Computed values

| Crystal | Case | Method | Remark | NQCC C_Q for Ga-71 [MHz] |
|---|---|---|---|---|
| low-density amorphous InGaZnO4 (4.75 g/cm³) | Ga atom (bonded to 4 O at 1.79 to 1.94 Å), quenched sample no. 5, free of defects | HSE06 on r²SCAN geometries | such values missed their lab check; a learned potential made the glass; the sign means little, as η is near 1 | 23.4 |